Formula & Symmetry & Method & Electron effective mass m* [m_e] \\
\hline
Rb$_2$K$_3$Br$_5$ & No. 12 & r²SCAN+rVV10 & 0.41 \\